- trigonal Ni$_{2}$NdMgP$_{2}$ (P-3m1): HSE12s net magnetization 0.5 μB per atom
- tetragonal Cu$_{2}$NiPd$_{3}$ (P4/mmm): PBEsol+DMFT largest paramagnetic-state d-shell local moment at long times 0.892 μB, maximum equal-time d-shell moment 1.059 μB
- hexagonal PdNiSrGe (P-6m2): BEEF-vdW electronic DOS in a window of about ±0.2 eV centered on the Fermi energy 0.576 states/eV per atom
- monoclinic La$_{3}$AsS$_{3}$ (P2$_{1}$/m), +1.6% uniaxial strain along [001], other dimensions held: PBEsol (remark: doubtful: the gap is so narrow that the bands may be inverted) electron band mass 0.28 m₀
- rhombohedral CeNF (R-3m), on the lattice of ThNF: r2SCAN θ$_{D}$^el 350.0 K
- InNbO4 (P2/c), +1.5% uniaxial strain along [010]: LAK electron band mass 1.82 m₀
- hexagonal silver hydrogen fluoride (P6$_{3}$/mmc), +0.8% biaxial strain in the (0001) plane: HSE06 (remark: doubtful) m$_{h}$* (harmonic average over directions) 4.909 m₀
- monoclinic Sn$_{2}$HfS$_{2}$Se$_{4}$ (Cm), +0.8% uniaxial strain along [010]: HSE06+D3 theoretical smallest valence-to-conduction band gap at the same k-point 1.706 eV, ΔE vs. the undeformed cell 0.838 meV/atom, stress along the uniaxial loading direction (positive for tension) 0.886 GPa
- orthorhombic dimagnesium silicate (Cmc2$_{1}$): PBEsol electron band mass 0.37 m₀
- cubic ZrBa$_{6}$O$_{8}$ (Fm-3m): r2SCANh mean atomic volume 21 A^3/atom
- monoclinic CrZn$_{2}$O$_{4}$ (C2/c), on the lattice of Zn2WO4: BLYP net magnetization 0.3 μB per atom
- LaAlP2O6 (R-3m), at 5 GPa: MACE-MPA-0+D3(BJ) (machine-learned potential) mean atomic volume 11 A^3/atom
- triclinic C$_{8}$H$_{6}$O$_{4}$S$_{2}$W (P-1): SOGGA m$_{h}$* (harmonic average over directions) 3.735 m₀
- trigonal MoW$_{2}$NbS$_{8}$ (P3m1), +1.2% uniaxial strain along [1-100]: HSE06 electronic DOS in a window of about ±0.4 eV centered on the Fermi energy 0.169 states/eV per atom
- orthorhombic TiZr$_{3}$Se$_{8}$ (Cmmm): r2SCAN mean atomic volume 26 A^3/atom
- monoclinic Pb$_{7}$Sn$_{2}$Si (Cm): SCAN+rVV10 mean atomic volume 37 A^3/atom